Computed values

r2SCAN run on Cd2AgGaTe4 (space group I-42m) finished: computed smallest valence-to-conduction band gap at the same k-point = 0.917 eV
HSEsol run on Cs2RbMg3H9 (space group R-3m) finished: computed smallest valence-to-conduction band gap at the same k-point = 4.474 eV
HSE06 run on In2GaAlO6 (space group P-6m2), at 5 GPa finished: computed smallest valence-to-conduction band gap at the same k-point = 4.058 eV
HSE06 run on RbPCl3F (space group P1) finished: computed smallest valence-to-conduction band gap at the same k-point = 5.115 eV, G_H = 1.60 GPa, E_VRH = 4.34 GPa, VRH Poisson's ratio = 0.358, longitudinal sound velocity v_l (polycrystalline) = 1.859 km s⁻¹, polycrystalline transverse sound velocity = 0.875 km s⁻¹
PBEsol run on LiMgH3 (space group R3c), +2.25% shear strain between [11-20] and [1-100] finished: computed smallest valence-to-conduction band gap at the same k-point = 4.138 eV
LC-ωPBE run on thallium aluminum molybdate (space group P-3m1) finished: computed smallest valence-to-conduction band gap at the same k-point = 11.25 eV
N12 run on AgTl2TaO4 (space group Cm), on the lattice of KTl2TaO4 finished: computed smallest valence-to-conduction band gap at the same k-point = 2.923 eV
N12-SX run on MgCa2F6 (space group P-31m), +3% uniaxial strain along [0001] finished: computed smallest valence-to-conduction band gap at the same k-point = 9.341 eV
r2SCAN0 run on Zn2SSe (space group P-4m2), at 1.5 GPa finished: computed smallest valence-to-conduction band gap at the same k-point = 3.751 eV
PBEsol run on Ba2LaTaO6 (space group R-3), +1.6% uniaxial strain along [1-100] (remark: doubtful: the cells may differ in a second way, such as a distortion that only some of them made, so their differences needn't come from the stated change) finished: computed smallest valence-to-conduction band gap at the same k-point = 3.734 eV
HSE06 run on Sc2AlN3 (space group P-3m1), +1.6% biaxial strain in the (0001) plane finished: computed smallest valence-to-conduction band gap at the same k-point = 3.008 eV
DD-r2SCANH run on Ba2SrO3 (space group Immm) finished: computed smallest valence-to-conduction band gap at the same k-point = 4.430 eV
PBEsol run on SrCaSn2O6 (space group Pmc2_1) finished: computed smallest valence-to-conduction band gap at the same k-point = 2.388 eV
DD-r2SCANH run on Mg2In2O5 (space group R3m), +3% uniaxial strain along [0001] finished: computed smallest valence-to-conduction band gap at the same k-point = 4.342 eV
HSE06 run on Sc2InGaN4 (space group P3m1), +1.6% uniaxial strain along [0001], other dimensions held finished: computed smallest valence-to-conduction band gap at the same k-point = 2.377 eV
HSE06 run on HgTlAlSeTe3 (space group P1) finished: computed smallest valence-to-conduction band gap at the same k-point = 1.178 eV